Calculated properties

According to HISS, O-deficient site (V_O) with added H close to the a-Al2O3/a-InGaZnO4 interface (2.5 Å into the a-InGaZnO4 from interface 2) (remark: one site in one model; a nearby site is lower; a lower state of another sort isn't counted; a lower structure may be missing; the passivant doesn't stay bonded at the defect; includes a wider rearrangement of the stack; its depth differs with its charge; not checked against measurements) has a H binding energy with E_F at the valence band edge of a-InGaZnO4 (free-atom reference, positive = bound) of 6.93 eV and a binding energy with respect to atomic H (positive = exothermic binding) at E_F = E_V + E_g/2 of amorphous InGaZnO4 of 5.15 eV.

At the r2SCAN level, an O vacancy with added H near the interface of amorphous Al2O3 on amorphous InGaZn4O7 (0.2 Å into the amorphous InGaZn4O7 from interface 2) (remark: one site in one model; the passivant doesn't stay bonded at the defect; includes a wider rearrangement of the stack; not checked against measurements) shows a H binding energy at fixed charge state q = +1 (free-atom reference, positive = bound) of 3.18 eV.

At the r2SCAN level, silicon substituting for zinc together with added hydrogen near the amorphous HfO2/amorphous InGaZn4O7 interface (2.3 Å into the a-InGaZn4O7 from interface 1) (remark: one site in one model; not checked against measurements) shows a H binding energy with E_F at the valence band edge of a-InGaZn4O7 (free-atom reference, positive = bound) of 4.04 eV, a binding energy with respect to atomic H (positive = exothermic binding) at E_F = E_V + E_g/2 of amorphous InGaZn4O7 of 3.38 eV and an energy gain on capture of a free H atom (positive if bound), Fermi level at the a-InGaZn4O7 conduction band minimum of 2.72 eV.

At the r2SCAN level, O-deficient site (V_O) with added H close to the a-HfO2/a-InGa3Zn2O8 interface (2.0 Å into the a-HfO2 from interface 1) (remark: one site in one model; includes a wider rearrangement of the stack; a lower structure may be missing; the passivant doesn't stay bonded at the defect; not checked against measurements) shows a H binding energy with E_F at the valence band edge of a-InGa3Zn2O8 (free-atom reference, positive = bound) of 5.50 eV, a binding energy with respect to atomic H (positive = exothermic binding) at E_F = E_V + E_g/2 of amorphous InGa3Zn2O8 of 4.64 eV and an energy gain on capture of a free H atom (positive if bound), Fermi level at the a-InGa3Zn2O8 conduction band minimum of 3.79 eV.

According to r2SCAN, Al on Ga's site with added H near the interface of amorphous SiO2 on amorphous InGaZnO4 (6.4 Å into the amorphous InGaZnO4 from interface 1) (remark: one site in one model; not checked against measurements) has a H binding energy with E_F at the valence band edge of a-InGaZnO4 (free-atom reference, positive = bound) of 4.65 eV, a binding energy with respect to atomic H (positive = exothermic binding) at E_F = E_V + E_g/2 of amorphous InGaZnO4 of 3.89 eV and an energy gain on capture of a free H atom (positive if bound), Fermi level at the a-InGaZnO4 conduction band minimum of 3.14 eV.

At the HSE06 level, an In vacancy with added H near the interface of amorphous Al2O3 on amorphous In3GaZn2O8 (2.3 Å into the amorphous In3GaZn2O8 from interface 1) (remark: one site in one model; the defect moves or rebonds away from this site; the passivant doesn't stay bonded at the defect; not checked against measurements) shows a H binding energy at fixed charge state q = +1 (free-atom reference, positive = bound) of 4.72 eV and a binding energy with respect to atomic H (positive = exothermic binding) at E_F = E_V + E_g/2 of amorphous In3GaZn2O8 of 4.72 eV.

According to HSE06, tin substituting for indium together with added hydrogen near the amorphous HfO2/amorphous In3GaZn2O8 interface (3.1 Å into the a-In3GaZn2O8 from interface 1) (remark: one site in one model; not checked against measurements) has a H binding energy with E_F at the valence band edge of a-In3GaZn2O8 (free-atom reference, positive = bound) of 4.80 eV, a binding energy with respect to atomic H (positive = exothermic binding) at E_F = E_V + E_g/2 of amorphous In3GaZn2O8 of 3.67 eV and an energy gain on capture of a free H atom (positive if bound), Fermi level at the a-In3GaZn2O8 conduction band minimum of 2.53 eV.

According to HSE06, O-deficient site (V_O) with added H close to the a-HfO2/a-In2O3 interface (2.0 Å into the a-HfO2 from interface 1) (remark: one site in one model; a lower structure may be missing; the passivant doesn't stay bonded at the defect; not checked against measurements) has a H binding energy with E_F at the valence band edge of a-In2O3 (free-atom reference, positive = bound) of 5.86 eV, a binding energy with respect to atomic H (positive = exothermic binding) at E_F = E_V + E_g/2 of amorphous In2O3 of 4.84 eV and an energy gain on capture of a free H atom (positive if bound), Fermi level at the a-In2O3 conduction band minimum of 3.82 eV.

According to HISS, an O vacancy with added H near the interface of amorphous Al2O3 on bixbyite In2O3(001) (1.9 Å into the amorphous Al2O3 from interface 1) (remark: one site in one model; includes a wider rearrangement of the stack; a lower structure may be missing; the passivant doesn't stay bonded at the defect; its depth differs with its charge; not checked against measurements) has an E_b(H) (isolated-atom reference, E_F = E_V of bixbyite In2O3, positive if bound) of 6.73 eV, an energy gain on capture of a neutral H atom from vacuum (Fermi level at the gap centre of In2O3 in the bixbyite structure, positive if exothermic) of 4.96 eV and a H binding energy relative to the gas-phase atom (positive when bound, electron chemical potential at the CBM of bixbyite In2O3) of 3.18 eV.

At the HISS level, O-deficient site (V_O) with added H close to the a-Al2O3/a-SiO2 interface (0.6 Å into the a-Al2O3 from interface 1) (remark: one site in one model; not checked against measurements) shows a H binding energy at fixed charge state q = 0 (free-atom reference, positive = bound) of 1.29 eV.

At the HSE06 level, a regular C-C bond with added H near the interface of SiO2 on the polar faces of 4H-SiC (model 4) (1.1 Å from the SiO2/4H-SiC(0001) Si-face interface (interface 1), on the 4H-SiC side) (remark: one site in one model; the defect moves or rebonds away from this site; the passivant doesn't stay bonded at the defect; not checked against measurements) shows a H binding energy at fixed charge state q = +1 (free-atom reference, positive = bound) of 4.00 eV and a hydrogen binding energy referenced to the isolated atom (ε_F = E_VBM of 4H-SiC, positive if favorable) of 2.93 eV.

According to HSE06, a Si dangling bond (backed by three O) with added H near the interface of nitrided SiO2 on Si(001) (5.9 Å into the a-SiO2 from interface 1) (remark: one site in one model; a lower structure may be missing; this method missed its lab check) has a H binding energy at fixed charge state q = 0 (free-atom reference, positive = bound) of 4.10 eV, a H binding energy with respect to the isolated atom, Fermi energy at the valence-band edge of Si (positive if binding is favourable) of 3.92 eV, a binding energy referenced to a single H atom in vacuum (Fermi level midway between the Si VBM and CBM, positive for exothermic binding) of 4.10 eV and a binding energy relative to an isolated H atom with the Fermi level at the Si conduction band minimum (positive = bound) of 4.10 eV.

At the HISS level, O-deficient site (V_O) with added H close to the a-HfO2/a-InGaZnO4 interface (0.0 Å into the a-HfO2 from interface 1) (remark: one site in one model; includes a wider rearrangement of the stack; a lower structure may be missing; not checked against measurements) shows an energy gain on capture of a free H atom (positive if bound), Fermi level at the a-InGaZnO4 conduction band minimum of 3.27 eV.

According to r2SCAN, aluminum substituting for gallium together with added hydrogen near the amorphous Al2O3/amorphous InGa3Zn2O8 interface (0.3 Å into the a-InGa3Zn2O8 from interface 1) (remark: one site in one model; not checked against measurements) has a H binding energy with E_F at the valence band edge of a-InGa3Zn2O8 (free-atom reference, positive = bound) of 4.69 eV, a binding energy with respect to atomic H (positive = exothermic binding) at E_F = E_V + E_g/2 of amorphous InGa3Zn2O8 of 3.84 eV and an energy gain on capture of a free H atom (positive if bound), Fermi level at the a-InGa3Zn2O8 conduction band minimum of 2.98 eV.

According to HSE06, an As dangling bond (backed by two Ga and one In) with added H near the interface of Al2O3 on In0.5Ga0.5As(110) (1.0 Å into the In0.5Ga0.5As from interface 2, the lower (110) face of In0.5Ga0.5As against Al2O3) (remark: one site in one model; a lower structure may be missing; not checked against measurements) has a H binding energy at fixed charge state q = 0 (free-atom reference, positive = bound) of 2.53 eV, a H binding energy at fixed charge state q = -1 (free-atom reference, positive = bound) of 1.02 eV, a binding energy relative to an isolated H atom (positive if bound) with the Fermi level at the valence band maximum of In0.5Ga0.5As of 2.41 eV, a binding energy relative to an isolated H atom with the Fermi level at midgap of In0.5Ga0.5As (positive = bound) of 2.15 eV and a BE w.r.t. free H atom (positive = bound, E_F at In0.5Ga0.5As CB edge) of 1.89 eV.

At the r2SCAN level, P on Si's site with added H near the interface of HfO2/SiO2 on Si0.75Ge0.25(001) strained to Si (3.1 Å into the Si0.75Ge0.25 from interface 1, the upper (001) face of Si0.75Ge0.25 against SiO2) (remark: one site in one model; its depth differs with its charge; not checked against measurements) shows a H binding energy at fixed charge state q = +1 (free-atom reference, positive = bound) of 0.91 eV.

At the HISS level, substitutional N on the Si site with added H near the Al2O3/Si(001) interface (3.5 Å beneath the top (001) surface of Si in contact with Al2O3, interface 1) (remark: one site in one model; includes a wider rearrangement of the stack; the passivant doesn't stay bonded at the defect; not checked against measurements) shows a H binding energy with respect to the isolated atom, Fermi energy at the valence-band edge of Si (positive if binding is favourable) of 2.43 eV.

At the r2SCAN level, a Ga dangling bond (backed by three N) with added H near the interface of SiO2 on the polar faces of Al0.25Ga0.75N (0.5 Å into the Al0.25Ga0.75N from interface 1, the metal face, (0001), of Al0.25Ga0.75N against SiO2) (remark: one site in one model; a lower structure may be missing; a nearby site is lower; a lower state of another sort isn't counted; not checked against measurements) shows a H binding energy at fixed charge state q = +1 (free-atom reference, positive = bound) of 1.17 eV.

According to HISS, a Si dangling bond (backed by three Si, a centre of the Pb family) with added H near the interface of Si2N2O on (001) silicon (depth in Si = 0.9 Å, relative to interface 1) (remark: one site in one model; a lower structure may be missing; the same calculation in HSE06 missed its lab check) has a H binding energy at fixed charge state q = 0 (free-atom reference, positive = bound) of 3.31 eV, a H binding energy with respect to the isolated atom, Fermi energy at the valence-band edge of Si (positive if binding is favourable) of 3.12 eV, a binding energy referenced to a single H atom in vacuum (Fermi level midway between the Si VBM and CBM, positive for exothermic binding) of 3.31 eV and a binding energy relative to an isolated H atom with the Fermi level at the Si conduction band minimum (positive = bound) of 3.30 eV.